Computed values

non-crystalline In–Ga–Zn oxide with [In]:[Ga]:[Zn] = 1:4:1, O atom (neighbours Ga at 1.82 Å (which has 4 O), Ga at 1.85 Å (3 O), Zn at 1.89 Å (4 O); 2.93 Å from the defect) at an O vacancy (charge +1; the missing O was bonded to 1 In and 2 Ga; nearest metals Ga at 1.7 Å, Ga at 2.2 Å, In at 2.5 Å, Ga at 3.1 Å and Ga at 3.4 Å) by LAK on r²SCAN geometries (remark: a learned potential made the glass; this form is never the stable one in HSE06) -> s-like net spin within the atom's PAW radius 0.006 electrons, p-projected spin density integrated over the atomic PAW sphere 0.063 electrons
MnP-type NiSi (Pnma), antimony at the silicon position (Sb_Si) by r²SCAN (remark: not checked against measurements) -> defect relaxation volume 10.5 Å³, formation energy sensitivity to equibiaxial tensile strain in the (001) plane, ∂E_form/∂ε -158 meV/%, slope of defect formation energy vs. axial tensile strain, uniaxial stress in the [100] direction -39 meV/%
Ir(cyclo[CCHCHCHCH]) adsorbed on Al/Ir-terminated IrAl(110) by r²SCAN+rVV10//rev-vdW-DF2 (remark: the same calculation in rev-vdW-DF2 missed its lab check) -> ΔEf (vs. Ir(s), CH4(g), H2(g)) 6.82 eV
cubic diamond (C), substitutional hydrogen (H_C), within the RTA at T = 300 K, neutral charge state, spin S = 1/2, off-site hydrogen, concentration 1x10^20 cm^-3 by r²SCAN + T-matrix and Boltzmann transport (remark: this method missed its lab check; leaves out scattering by the defect's spin or reorientation) -> phonon frequency at 50% cumulative lattice thermal conductivity 6.1 THz, phonon mean free path Λ corresponding to a normalized cumulative thermal conductivity of 50% 1100 nm
the reaction Ru(PhEt)* + O* → Ru(cyclo[C(CH2CH2)CHCHCHCHCH])* + OH* on Ru(10-15), PhEt: ethylbenzene by r²SCAN+rVV10//rev-vdW-DF2 (remark: this method puts whole depositions too far uphill) -> ΔE_rxn (species adsorbed separately) 0.07 eV
solid LiF (Fm-3m), etch reaction LiF(s) + CH3OH(g) → Li(OCH3)(g) + HF(g) by RPBE//r²SCAN+rVV10 (remark: only r2SCAN+rVV10 has a lab check's verdict) -> ΔE_rxn per atom removed (overall reaction) 3.06 eV
amorphous Al2O3 surface with an OH density of 7.2 nm⁻², reaction O-[C3H9Si]* + AlMe3 → O-AlMe2* + [C3H9Si]Me (AlMe3 = trimethylaluminium) at a full inhibitor layer of (dimethylamino)trimethylsilane (bound by SiMe3(NMe2) + H* → SiC3H9* + C2H7N; 2.7 per nm²), less one molecule per cell,, supercell area of 1.11 nm² by r²SCAN+rVV10 (remark: not checked against measurements; one patch of a glass that a learned potential made; the slab has a lower form) -> reaction energy with the products still adsorbed, referenced to the separated reactants -1.02 eV, reaction energy including product desorption, relative to the separated reactants -0.41 eV
gas-phase formation of SiHCl2OCH3 and HCl from SiHCl3 and CH3OH by protonolysis by r²SCAN-D4//ωB97X-D3(BJ) -> heat of reaction ΔH at 298 K -26.2 kJ/mol
dried amorphous SiO2, with strained, exposed Si and 1.4 free OH per nm², reaction BuSH → SBu* + H* (by S-H scission, opening one of the surface's Si-O bonds; BuSH = butanethiol), 1.45 nm² cell by ωB97M-V//r²SCAN+rVV10 (remark: not checked against measurements; one patch of a glass that a learned potential made; the slab has a lower form) -> reaction energy with the products still adsorbed, referenced to the separated reactants -1.98 eV
aqueous cleavage of the Ge-Si bond of GeH-Si at a corner of a ten-atom cage cut from silicon and capped with H, as on a (111) face, with Si elsewhere (a cluster model of SiGe) by OH⁻, 3 extra explicit H2O, [etchant] = 1 M, direct route, no adduct by ωB97M-V/C-PCM//B3LYP-D4 (remark: this method missed its lab check; ωB97M-V's barriers for Ge and SiGe are far above those from measured etch rates) -> free energy of activation ΔG_act (25 °C, max. rise from reactants or any prior minimum) 123.8 kJ/mol, per-bond log10 TST rate (rate in s⁻¹) for 1 M etchant at T = 25 °C -8.9
reaction TiCl4(g) + 14/3 Al(CH3)2Cl(g) + 7/2 H2(g) → TiAl(s) + 7/3 Al(CH3)Cl2(g) + 4/3 AlCl3(g) + 7 CH4(g) by optB88-vdW//rev-vdW-DF2 (remark: this method missed its lab check, putting depositions too far uphill) -> reaction energy from total electronic energies -3.97 eV, ΔG_rxn (200 °C, each gas at 1 bar) -3.56 eV, ΔG_rxn (300 °C, each gas at 1 bar) -3.58 eV, ΔG_rxn (400 °C, each gas at 1 bar) -3.59 eV
amorphous InGaZnO4 (a-InGaZnO4), O atom (bonded to 3 In; 3.67 Å from the defect) at an O vacancy (charge +2; the missing O was bonded to 2 In and 1 Ga; nearest metals Ga at 2.4 Å, In at 2.5 Å, In at 2.5 Å, Ga at 3.0 Å and Zn at 3.1 Å) by r²SCAN (remark: such values missed their lab check; a learned potential made the glass) -> ¹⁷O C_Q 4.31 MHz, ηQ 0.51
Al_Ga + H near the interface of amorphous Al2O3 on amorphous InGaZnO4, 6.3 Å from interface 1 on the amorphous InGaZnO4 side by r²SCAN (remark: one site in one model; shallow levels aren't counted; includes a wider rearrangement of the stack) -> charge state stable throughout the band gap of amorphous InGaZnO4 1 e
fluorinated bixbyite Y2O3(111), with 3.1 F per nm², reaction Y(CH3)3* → Y vacancy + Y(CH3)3(g) at a top Y atom (originally bonded to 3 O and 3 F), 1.94 nm² cell by RPBE//r²SCAN+rVV10 (remark: not checked against measurements; a state may be metastable) -> ΔE_des of the etch product 4.73 eV
non-crystalline In–Ga–Zn oxide with [In]:[Ga]:[Zn] = 4:2:3, In atom (bonded to 5 O; 3.33 Å from the defect) at an O vacancy holding one H (charge +1; as H on metal; the missing O was bonded to 3 In; nearest metals In at 2.0 Å, In at 2.5 Å, Zn at 2.8 Å, In at 2.9 Å and In at 3.3 Å) by r²SCAN (remark: not checked against measurements; a learned potential made the glass; without the cell's charged background, about 0.2 eV higher per unit of positive charge; with the core hole its sign may differ) -> initial-state ΔBE(In 1s) vs. the In mean in the defect-free film 0.12 eV, In 1s binding energy shift without final-state effects, relative to the same atom in the absence of the defect -0.06 eV
gas-phase electron-impact dissociative ionization e + GeF(NH2)2 → Ge(NH2)2⁺ + F + 2e by PBE0-D3(BJ)//ωB97X-D3(BJ) (remark: not checked against measurements) -> thermochemical threshold at 0 K 11.81 eV